Computed values

- LuHg5 in Cmmm, (010) surface: RPBE (remark: relaxed again to a volume 11% larger than its try's) energy of adsorption of CO (GGA-RPBE) -0.01 eV
- YHf3Ir2 in Pmc21, (102) surface: r²SCAN surface energy γ 1.8 J m⁻²
- LiLa2Ge3 in Fmmm, #69: r2SCAN+rVV10 calculated band gap E_g 0.0 eV
- PbDy2Te4 in Pnma: HSE06 (remark: 4f levels left out) calculated band gap E_g 1.5 eV
- YSc4O in Cmcm: r²SCAN shear modulus μ 43 GPa, Young's modulus E 106 GPa
- Cs4MgF6 in R-3c, #167: r2SCAN+rVV10 ΔH_f -3.2 eV atom⁻¹
- La3Ir3O11 in Pn-3, #201: r²SCAN density ρ 9.06 g/cm3, energy above the convex hull of competing phases -14 meV per atom, cohesive energy per atom 5.99 eV atom⁻¹, total density of states (TDOS) at E_F 0.24 per eV per atom
- Y3ZrN4 in Cmmm, #65, (201) face: r²SCAN E_vac − E_F 1.8 eV
- CaAg2Bi2 in Cmcm, (010) surface: r²SCAN E_vac − E_F 4.2 eV
- BaZn2O3 in Immm, #71: evGW0 from r2SCAN E_g^dir (evGW₀) 4.44 eV
- MgZnSeS in P3m1: NEVPT2 Co²⁺ ⁴A_2 → ⁴T_1(F) transition energy 0.775 eV, d–d excitation energy to the ⁴T_1(P) state of Co(II) 2.33 eV
- Ba7CaGa32O56 in C2, #5: HSE06 calculated SOC-corrected band gap 4.22 eV